First-principles data

We ran HSE on Os on Si's site in 4H-SiC [P63mc] (4H polytype, charge +1, spin 1/2, on the quasi-cubic site of Si, about Cs symmetry, nucleus: C with 3 Si at 1.90 Å and 1 Os at 1.97 Å, 1.97 Å from the atom with the most spin) and found that its ¹³C Fermi contact term a is -10.0 MHz, its ¹³C anisotropic hyperfine parameter b (A∥ = a + 2b) is 3.39 MHz, its Voronoi spin population of the atom is 0.024 electrons, its PAW-sphere s spin population of the atom is -0.001 electrons and its atomic p spin population ρ_p (PAW sphere) is 0.005 electrons.